Simulation summary

formula; symmetry; functional; remark; result
TaMoIr2; No. 47; HSE06 hybrid DFT; -; "density of states within about 0.2 eV of the Fermi level 0.603 states/eV per atom; mean Fermi velocity 5.920 10⁵ m/s"
Cd4S3Te; Pm; PET-OMat-S+D3(BJ) (machine-learned potential); -; bulk modulus 53 GPa
Rb4HFBr2; No. 10; DFT-LDA; -; volume 29 Å³ per atom
MnScAlS2Se2; P1; DFT (PBEsol); -; bulk modulus 29 GPa
Pt5Pd; Cmmm; SCAN+rVV10; doubtful: it includes the strain energy of another functional's geometry; energy of formation 0.0 eV per atom
Au8Mn3Cu; C2/m; DFT (PBEsol); doubtful: the cell and its end members may not have kept one structure; energy of mixing from Au2Cu and Au2Mn in the I4/mmm structure 28.45 meV/atom
Ga4AlP2As3; R3m; PET-OMat-S (machine-learned potential); -; "shear modulus (Hill average) 41.67 GPa; Young's modulus (Hill average) 103.3 GPa; elastic constant C11 128.9 GPa; elastic constant C12 39.05 GPa; elastic constant C13 30.37 GPa; elastic constant C33 138.7 GPa"
ordered GaTa0.5Nb0.5O4; No. 65; r2SCAN meta-GGA; without LO-TO splitting; top optical phonon 831 cm⁻¹